{"compound": "ClNbO3Sn", "space_group": "#9", "method": "r2SCAN", "ΔEf [eV/atom]": -2.14}
{"compound": "K2CdO2", "space_group": "Pbcn", "method": "r2SCAN", "density [g/cc]": 3.88, "energy relative to competing phases [meV atom⁻¹]": -22, "crystal binding energy relative to isolated atoms [eV/atom]": 2.99}